Simulation summary

[LAK on r2SCAN geometries] non-crystalline Ga-Zn oxide of metal composition Ga:Zn = 2:1, O atom (bonded to 3 Ga; to 3 Ga and 1 Zn without the defect; 3.17 Å from the defect) at interstitial H (charge -1; as H on metal; nearest metals Zn at 1.7 Å, Zn at 1.8 Å, Zn at 1.9 Å, Ga at 3.1 Å and Ga at 3.5 Å) (remark: such values missed their lab check; a learned potential made the glass; usually not the lowest form at this charge; includes a lasting rearrangement of the glass; the sign means little, as η is near 1): ¹⁷O C_Q = -4.07 MHz
[r2SCAN meta-GGA] a-InGaZnO (In:Ga:Zn = 2:1:1), O atom (bonded to 2 In and 1 Ga at 1.87 to 2.10 Å), pristine structure from quench run 6 (remark: such values missed their lab check; a learned potential made the glass): ¹⁷O C_Q = 4.75 MHz, quadrupolar asymmetry = 0.49
[r2SCAN meta-GGA] amorphous In-Ga-Zn oxide (In:Ga:Zn = 3:2:1), O atom (bonded to 1 In, 1 Ga and 1 Zn; 3.07 Å from the defect) at an O vacancy holding one H (charge +1; as H on metal; the missing O was bonded to 3 In and 1 Ga; nearest metals In at 1.9 Å, In at 2.2 Å, In at 2.6 Å, Ga at 2.7 Å and In at 3.8 Å) (remark: such values missed their lab check; a learned potential made the glass): ¹⁷O C_Q = 5.43 MHz, quadrupolar asymmetry = 0.25
[LAK on r2SCAN geometries] a-InGaZnO₄ (low density, 5.24 g/cc), O atom (bonded to 2 In and 2 Zn; 2.63 Å from the defect) at interstitial H (charge +1; as a hydroxyl; nearest metals Zn at 2.4 Å, Zn at 2.4 Å, In at 2.7 Å, In at 2.7 Å and In at 2.7 Å) (remark: such values missed their lab check; a learned potential made the glass): ¹⁷O C_Q = -1.19 MHz
[LAK on r2SCAN geometries] a-InGaZnO (In:Ga:Zn = 1:3:6), O atom (bonded to 2 In, 1 Ga and 1 Zn; 2.98 Å from the defect) at an O vacancy (charge 0; the missing O was bonded to 1 In, 2 Ga and 1 Zn; nearest metals Ga at 1.7 Å, Ga at 1.7 Å, Zn at 1.8 Å, In at 2.7 Å and Ga at 3.2 Å) (remark: such values missed their lab check; a learned potential made the glass; the sign means little, as η is near 1): ¹⁷O C_Q = -2.31 MHz
[r2SCAN meta-GGA] a-InGaZnO (In:Ga:Zn = 2:2:1), O atom (bonded to 1 In and 2 Ga; 3.23 Å from the defect) at interstitial H (charge -1; as a hydroxyl; nearest metals Ga at 2.7 Å, Zn at 2.7 Å, In at 2.9 Å, In at 2.9 Å and In at 3.1 Å) (remark: such values missed their lab check; a learned potential made the glass; metals trap two of the electrons, and in HSE06 such forms are almost never as stable as charge +1): ¹⁷O C_Q = 5.39 MHz, quadrupolar asymmetry = 0.38
[r2SCAN meta-GGA] a-InGaZnO (In:Ga:Zn = 1:3:2), O atom (bonded to 1 In and 2 Ga at 1.84 to 2.12 Å), pristine structure from quench run 3 (remark: such values missed their lab check; a learned potential made the glass): ¹⁷O C_Q = 5.65 MHz, quadrupolar asymmetry = 0.42
[HSE06 on r2SCAN geometries] a-Ga₂O₃, O atom (bonded to 4 Ga; to 3 Ga without the defect; 2.80 Å from the defect) at interstitial H (charge +1; as a hydroxyl; nearest metals Ga at 2.4 Å, Ga at 2.5 Å, Ga at 2.5 Å, Ga at 2.7 Å and Ga at 2.8 Å) (remark: such values missed their lab check; a learned potential made the glass): ¹⁷O C_Q = -4.23 MHz
[HSE06 on r2SCAN geometries] non-crystalline In-Ga oxide of metal composition In:Ga = 3:1, O atom (bonded to 3 In; 2.16 Å from the defect) at interstitial H (charge -1; as a hydroxyl; nearest metals Ga at 2.5 Å, In at 2.6 Å, In at 2.9 Å, Ga at 3.0 Å and In at 3.1 Å) (remark: such values missed their lab check; a learned potential made the glass; metals trap two of the electrons, and in HSE06 such forms are almost never as stable as charge +1): ¹⁷O C_Q = 5.05 MHz
[HSE06 on r2SCAN geometries] a-InGaZnO (In:Ga:Zn = 1:1:2), O atom (bonded to 2 In, 1 Ga and 1 Zn at 1.87 to 2.31 Å), pristine structure from quench run 6 (remark: such values missed their lab check; a learned potential made the glass): ¹⁷O C_Q = 3.50 MHz
[LAK on r2SCAN geometries] amorphous In-Ga-Zn oxide (In:Ga:Zn = 4:1:1), O atom (bonded to 3 In and 1 Zn; 3.09 Å from the defect) at interstitial H (charge -1; as H on metal; nearest metals Zn at 1.6 Å, In at 1.8 Å, In at 3.0 Å, Ga at 3.2 Å and In at 3.2 Å) (remark: such values missed their lab check; a learned potential made the glass; usually not the lowest form at this charge): ¹⁷O C_Q = 4.15 MHz
[HSE06 on r2SCAN geometries] a-InGaZnO (In:Ga:Zn = 4:2:3), O atom (bonded to 2 In and 1 Ga; 2.79 Å from the defect) at an O vacancy holding two H (charge +2; as one H on metal and a hydroxyl; the missing O was bonded to 4 In; nearest metals In at 2.1 Å, In at 2.3 Å, In at 2.6 Å, In at 2.6 Å and In at 3.3 Å) (remark: such values missed their lab check; a learned potential made the glass): ¹⁷O C_Q = 5.37 MHz